DFT results

According to DFT-PBEsol, ordered Hf$_{0.25}$Zr$_{0.75}$Si (space group Pmmm, no. 47) has a volume of 17.4 Å³/atom.

According to PET-OMat-S (machine-learned potential), ordered Mg$_{0.5}$Cd$_{0.25}$Zn$_{0.25}$Te (space group Pm, no. 6) has a volume of 33.7 Å³/atom.